## clean InP(110), surface P atom (bonded to 3 In, and to Si of the adsorbate; 0.3 Å below the adsorbate-free surface's top heavy atom) beside the adsorbed product of the step Si2Cl6 → SiCl3* + SiCl3* (SiCl3 = trichlorosilyl), adsorbed at a surface density of 0.68 × 10¹⁴ per cm²
HSE06 ΔSCF on r2SCAN+rVV10 geometries results
remark: its lab check passed, but had no case like this; the product may have lower forms
P 2p3/2 core-level binding energy (CLBE, from the surface's pre-adsorption vacuum level, aligned to one measured peak): 134.21 eV
E_B(P 2p3/2) − E_B(substrate P 2p3/2): 0.87 eV